TiAl₂/AlN (0001̄) by r2SCAN with HSE06 band edges (remark: this method failed its lab check) -> E_c − E_F at the interface 1.74 eV, E_F − E_v at the interface 3.86 eV
LaCu₂ (0001)/rhombohedral Al₂O₃ (0001) stack by r2SCAN+rVV10 with HSE06 band edges (remark: this method failed a lab check: a barrier's change between two metals on one substrate) -> E_c − E_F at the interface 2.56 eV, E_F − E_v at the interface 5.64 eV
Y substituting for Ti at the Ti₅Si₃(101̄1)/Si(001) interface, at a coverage of 1.69 × 10¹⁴ atoms cm⁻² by HSE (remark: an idealized interface; the same calculation in r2SCAN failed its lab check) -> Φ_Bn 0.14 eV, Schottky barrier height for holes 1.01 eV
TaMoN on SiGe(001) by r2SCAN with HSE06 band edges (remark: this method failed its lab check) -> E_c − E_F at the interface 0.77 eV, E_F − E_v at the interface 0.27 eV
Ni₂Ge/SiGe (110) by r2SCAN with HSE06 band edges -> E_c − E_F at the interface 0.56 eV, E_F − E_v at the interface 0.47 eV
Sc5Si3 on Si(001), with segregated Sb by r2SCAN with HSE06 band edges (remark: this method failed its lab check) -> E_c − E_F at the interface 0.22 eV, E_F − E_v at the interface 0.89 eV
Hf₅Ge₃/ZnSe (001) by r2SCAN with HSE06 band edges (remark: this method failed its lab check) -> E_c − E_F at the interface 0.84 eV, E_F − E_v at the interface 1.45 eV
ZrSi/Ge (111) by r2SCAN with HSE06 band edges -> E_c − E_F at the interface 0.50 eV, E_F − E_v at the interface 0.16 eV
Pm-3m TmAu(110) on Cmcm InBr(010) by r2SCAN+rVV10 with HSE06 band edges (remark: this method failed a lab check: a barrier's change between two metals on one substrate; 4f levels left out) -> E_c − E_F at the interface 0.36 eV, E_F − E_v at the interface 0.94 eV
Ta₅Si₃/Si (111) by r2SCAN with HSE06 band edges -> E_c − E_F at the interface 0.41 eV, E_F − E_v at the interface 0.71 eV
Pd₂Si (0001)/hexagonal BN (0001) stack by r2SCAN+rVV10 with HSE06 band edges (remark: this method failed a lab check: a barrier's change between two metals on one substrate) -> E_c − E_F at the interface 2.49 eV, E_F − E_v at the interface 3.02 eV
P42/mnm TaO2(100) on P63mc ZnS(0001)A [4H polytype] by r2SCAN+rVV10 with HSE06 band edges (remark: this method failed a lab check: a barrier's change between two metals on one substrate) -> E_c − E_F at the interface 0.96 eV, E_F − E_v at the interface 2.48 eV
Ca5Au3 on Si(111) by r2SCAN with HSE06 band edges (remark: this method failed its lab check) -> E_c − E_F at the interface 0.49 eV, E_F − E_v at the interface 0.63 eV
Tl (0001) on YOF (0001) (rhombohedral oxyfluoride type) by r2SCAN+rVV10 with HSE06 band edges -> E_c − E_F at the interface 2.64 eV
WSi₂ (101)/AgGaTe₂ (110) stack by r2SCAN+rVV10 with HSE06 band edges (remark: this method failed a lab check: a barrier's change between two metals on one substrate) -> E_c − E_F at the interface 0.22 eV, E_F − E_v at the interface 0.84 eV
Ir (111)/InSe (0001) (P6̄m2) stack by r2SCAN+rVV10 with HSE06 band edges (remark: this method failed a lab check: a barrier's change between two metals on one substrate) -> E_c − E_F at the interface 0.11 eV, E_F − E_v at the interface 0.99 eV
RhPb/diamond (111) by r2SCAN with HSE06 band edges (remark: this method failed its lab check) -> E_c − E_F at the interface 4.04 eV, E_F − E_v at the interface 1.26 eV
Y3Si5 on AlN(000-1) by r2SCAN with HSE06 band edges (remark: this method failed its lab check) -> E_c − E_F at the interface 2.08 eV, E_F − E_v at the interface 3.53 eV
β-W (110)/GaAs (110) stack by r2SCAN+rVV10 with HSE06 band edges (remark: this method failed a lab check: a barrier's change between two metals on one substrate) -> E_c − E_F at the interface 0.52 eV, E_F − E_v at the interface 0.79 eV; vs measured: W on GaAs: Schottky barrier for electrons 0.8 eV ((110) face, 300 K, n-type, atomically clean surface, photoresponse)
Tl (0001) on LaAlO₃ (101̄0) (rhombohedral perovskite type) by r2SCAN+rVV10 with HSE06 band edges -> E_c − E_F at the interface 1.44 eV
PdSi/Cd₂SeTe (001) by r2SCAN with HSE06 band edges (remark: this method failed a lab check: a barrier's change between two contacts on one III–V crystal; this method failed a lab check: a barrier's change between two nitrides or other such compounds on Si or Ge) -> E_c − E_F at the interface 0.05 eV, E_F − E_v at the interface 1.05 eV
Ta₂C (011̄1)/CuInSe₂ (103) stack by r2SCAN+rVV10 with HSE06 band edges (remark: this method failed a lab check: a barrier's change between two metals on one substrate) -> E_c − E_F at the interface -0.06 eV, E_F − E_v at the interface 0.80 eV
TiSe₂ (0001)/PbZrO₃ (011) stack by r2SCAN+rVV10 with HSE06 band edges (remark: this method failed a lab check: a barrier's change between two metals on one substrate) -> E_c − E_F at the interface 2.33 eV, E_F − E_v at the interface 1.20 eV
BaSi₆/CdZnTe₂ (001) by r2SCAN with HSE06 band edges (remark: this method failed its lab check) -> E_c − E_F at the interface -0.10 eV, E_F − E_v at the interface 1.58 eV